crystal & method & remark & result \\
\hline
gas-phase reaction BMe2(NHiPr) → BHMe2 + HN=CMe2 & ωB97M-V//PBE0-D3(BJ) & not checked against measurements & activation enthalpy at 298 K (one step) 216.8 kJ/mol; Gibbs energy of activation at 298 K and 1 bar (one step) 219 kJ/mol; Gibbs energy of activation at 500 K and 1 bar (one step) 220 kJ/mol; Gibbs energy of activation at 700 K and 1 bar (one step) 220 kJ/mol \\
Σ19 CSL symmetric tilt boundary on (532) with misorientation axis [$\bar{1}$11] in body-centred cubic Nb & RPBE & not checked against measurements; may depend on the cell's size & work of separation 3.52 J/m² \\
gas-phase dissociation CuCp(PH3) → Cu(PH3) + Cp & PBE0-D3(BJ)//ωB97X-D3(BJ) & not checked against measurements & bond dissociation energy at 0 K 3.48 eV \\
gas-phase dissociation GeH2(NH3)⁻ (in loosely held pieces) → GeH(NH3)⁻ (as loosely held pieces) + H & ωB97M-V//ωB97X-D3(BJ) & not checked against measurements & dissociation energy at 0 K 2.87 eV \\